First-principles data

Nd2Pd2O7 (space group Fd-3m); r²SCAN (remark: 4f levels left out); energy above the hull (EAH) 0.0 meV per atom; density ρ 7.26 g/cm3
La4 O4 S1 Se2 (space group Amm2); r²SCAN; effective electron mass in the a direction 0.14 mₑ; effective mass of electrons along the crystallographic b axis 1.9 mₑ; m_e*[001] 3.2 mₑ
K2 Np1 O6 Rb3 (space group C2/m); r2SCAN shifted to the HSE06 gap; n_a(589 nm) 1.84; refractive index n along [010] at λ = 589 nm 1.84; refractive index along c* at a wavelength of 589 nm 1.86
C4 Pd1 Sc6 (space group Cmcm); r²SCAN; average net Bader charge per Sc atom 1.69 e; average net Bader charge per Pd atom -1.59 e; average net Bader charge per C atom -2.14 e